Calculated properties

| formula | space group | method | energy above the hull (EAH) [meV/atom] | atomisation energy per atom [eV atom⁻¹] | density [g/cm³] | SOC-corrected formation energy [eV atom⁻¹] |
|---|---|---|---|---|---|---|
| monoclinic Pb(BF4)2 | C2/m, No. 12 | r²SCAN | 0.0 | 5.01 | 4.90 | -2.949 |